Al(C2H5)F2 adsorbed on Al/Rh-terminated RhAl(110)
functional: rev-vdW-DF2
shortest Al–Rh bond length between adsorbate and surface: 2.47 Å
d_min(Al_ads-Al_surf): 2.87 Å
shortest F–Al bond length between adsorbate and surface: 1.91 Å
aluminum–carbon bond length in the adsorbate: 1.96 Å
r(C–C) within the adsorbate: 1.54 Å
longest Al–F bond in the adsorbed species: 1.84 Å